First-principles data

crystal; symmetry; system; functional; remark; result
cubic rhodium aluminide; Pm-3m, #221; freestanding nanowire (growth direction [110], diameter 0.98 nm), 24 atoms per repeat, as Al12Rh12, 300 K, current along the wire; RPBE on rescaled r2SCAN geometries; not checked against measurements; "G_ball 5.76 G₀; specific ballistic conductance Gb/A 0.577 ×10¹⁵ S/m²; ballistic conductance per area normalized to the bulk value 1.38; fraction of bulk conductivity at the same constant scattering time 1.04"
gaseous CF4; -; 10 Pa in 100 Pa of N2; unimolecular rate theory on PBE0-D3(BJ); the same calculation in ωB97M-V missed its lab check on main-group rates; "log10 of the upper limit to the total single-step unimolecular decomposition rate in s⁻¹ at 100 °C -57.0; log10 of the upper limit to the total single-step unimolecular decomposition rate in s⁻¹ at 200 °C -41.7; log10 of the upper limit to the total single-step unimolecular decomposition rate in s⁻¹ at 300 °C -31.9; log10 of the upper limit to the total single-step unimolecular decomposition rate in s⁻¹ at 400 °C -25.0"
single Ag adatom at a close-packed step on vicinal Mo(110); -; -; RPBE; -; step attachment energy at the ascending step edge, relative to the terrace (negative if bound to the step) -0.310 eV
adsorbed CH3NC(CH3)NCH2 on Al-terminated θ-CuAl2(001); -; -; detailed balance with unit sticking on RPBE//rev-vdW-DF2; the same calculation in rev-vdW-DF2 missed its lab check on binding energies; "log₁₀ of the desorption rate coefficient in s⁻¹ at 200 °C -4.4; log₁₀ of the desorption rate coefficient in s⁻¹ at 300 °C -0.4; log₁₀ of the desorption rate coefficient in s⁻¹ at 400 °C 2.5"